r2SCAN gives Zn2(NH2)As in Cmcm a ΔEf of -0.23 eV atom⁻¹.
r²SCAN+rVV10 gives K3F2 in P-3m1 a ΔEf of -2.31 eV atom⁻¹.
r²SCAN+rVV10 predicts that Ge2BrF3 in P-3m1 has a net magnetization of 0.00 μ_B/atom.
r2SCAN predicts that Li2O2 in R-3 has a net magnetization of 0.00 μ_B/atom.
r2SCAN gives LaPS in Pnma a high-frequency relative permittivity of 9.25, a frequency of the lowest-lying optic mode at the zone centre of 44 cm^-1 and a highest phonon frequency at Γ with the non-analytical term correction of 443 cm^-1.
r2SCAN gives BaB6 in Pm-3m a LSPR quality factor −ε′/ε″ (λ = 800 nm) of 0.00, a reflectance at 800 nm of 29 %, a luminous transmittance in daylight (10 nm film) of 55 % and a polarization-dependent reflectance difference (800 nm) of 0 points.
r²SCAN+rVV10 gives Ti2Si2N5 in R-3m a ρ of 4.09 g cm⁻³, a cohesive energy per atom of 6.37 eV atom⁻¹ and a total DOS at the Fermi energy of 0.14 per eV per atom.
PBEsol, from the optical spectrum predicts that Ba2RhO4 in I4/mmm (wavelength: 633, thickness: 200) has an intraband plasma energy ħω_p of 2.96 eV.
r2SCAN gives Ti2TcH2 in I4/mmm an electrical resistivity due to phonon scattering at 300 K in the direction of highest conductivity, calculated with r²SCAN of 14.11 uOhm cm, a resistivity anisotropy ρ_max/ρ_min (r2SCAN) of 1.1, a phonon-limited resistivity at 77 K from the Ziman formula (r2SCAN) of 1.50 uOhm cm, a phonon-limited temperature coefficient of resistivity α (r2SCAN, 300 K) of 0.413 % per K, a Drude momentum relaxation time at T = 300 K calculated with r²SCAN of 16.8 fs and a plasma energy ħω_p (r2SCAN) of 4.41 eV.
r²SCAN+rVV10 predicts that RuRhSb2 in P21/m has a V/N of 18.3 Å3/atom.
PBEsol with the coupling to phonons predicts that NaSn2Sb2 in R-3m has an electronic specific heat coefficient γ of 13.28 mJ/(mol K²).
PBEsol gives Sc2Ta4O2Se11 in P-1 a V/N of 22.6 Å3/atom.
HSE06 gives double perovskite Cs2InSbCl6 a net magnetization of 0.00 μ_B/atom.
r²SCAN, harmonic predicts that half-Heusler TaFeSb in F-43m (element: Sb) has a one-dimensional root-mean-square displacement of antimony at 298 K from r2SCAN of 0.057 Å.
r2SCAN gives Rb2BaCeO4 in C2/m a r2SCAN-calculated ε_inf of 3.70.
QSGW predicts that CaMg2Bi2 in P-3m1 has a QSGW direct band gap of 1.62 eV.
DD-r²SCANH with spin-orbit coupling gives Ba2ThSnO6 in C2/m an Eg^dir − Eg (DD-r2SCANH) of 0.70 eV.
HSE06 predicts that Al2WO6 in P312 has a computed direct gap Eg^dir of 4.11 eV.
at 0 K, r²SCAN gives BaPbCl4 in Pmc21 a largest component of the clamped Pockels tensor of 14.34 pm/V, a n³r^S in the optimum orientation of 100.2 pm/V and a highest ratio of constant-strain n³r to relative permittivity along the field of 6.42 pm/V.
r2SCAN gives Tl2BiSbS4 in Pm a ΔEf of -0.43 eV atom⁻¹.
r2SCAN gives Mg6PtAl2 in P-62m a hyperbolic bandwidth of 0.00 eV, a chroma of 1, a CIE L* of 91, an a* value of 0.00, a color coordinate b* of 0.00 and a smallest eigenvalue of the plasma frequency tensor of 4.62 eV.
rev-vdW-DF2 predicts that montroydite (HgO) in Pnma has a net magnetization of 0.00 μ_B/atom.
r²SCAN+rVV10 predicts that CsPCl6 in R-3m has a ΔEf of -1.18 eV atom⁻¹.
HSE06 predicts that (NF4)(HF2) in I-4m2 has a computed direct gap Eg^dir of 5.34 eV.
r2SCAN predicts that Y3TcRuSi3 in Cmc21 has a current spin polarization P (majority minus minority) of 0.0 %, a smallest principal value of the plasma frequency tensor of 1.50 eV, a plasma frequency maximized over polarization directions of 3.34 eV, a ρλ product of 27.1 10⁻¹⁶ Ω m², a best-axis ρλ product of 13.6 10⁻¹⁶ Ω m² and a resistivity × electron MFP, worst axis of 65.9 10⁻¹⁶ Ω m².
r²SCAN+rVV10 gives KTaSiS5 in P1 a ΔEf of -1.13 eV atom⁻¹.
r²SCAN, of the electrons alone, at long wavelengths predicts that CsPbBiS3 in P3m1 has a birefringence Δn of 0.577 and an index of refraction of 2.861.
HSE06 gives RbUCl6 in R-3 a computed VBM–CBM gap of 3.73 eV.
r2SCAN predicts that LiZr2PTe2 in R-3m has a net magnetization of 0.00 μ_B/atom.
r2SCAN predicts that Rb2WO4 in C2/m (remark: without LO-TO splitting) has a highest Γ-point phonon frequency of 938 cm^-1.
r²SCAN+rVV10 gives KNaAl2Te4 in I-4 a V/N of 33.8 Å3/atom.
r2SCAN predicts that AgC4N3 in P-1 has a high-frequency relative permittivity of 3.40.